Calculations on O vacancy near the amorphous Al<sub>2</sub>O<sub>3</sub>/amorphous InGa<sub>3</sub>Zn<sub>2</sub>O<sub>8</sub> interface (a-Al<sub>2</sub>O<sub>3</sub> side of interface 1, d = 0.7 Å) with hybrid DFT (HSE06) (remark: one site in one model; one charge is only metastable; includes a wider rearrangement of the stack; an unsure charge correction; a lower structure may be missing; this method missed its lab check) yield a transition level above valence band of amorphous InGa3Zn2O8 (+2/+1) of 5.12 eV and a transition level above valence band of amorphous InGa3Zn2O8 (+2/0) of 4.11 eV. Calculations on N on O's site near the interface of amorphous HfO2 on amorphous InGa3Zn2O8 (0.6 Å into the amorphous InGa3Zn2O8 from interface 1) with HISS (remark: one site in one model; a metastable level in HSE06; includes a wider rearrangement of the stack; the same calculation in HSE06 missed its lab check) yield a transition level above valence band of amorphous InGa3Zn2O8 (+4/+3) of 2.59 eV.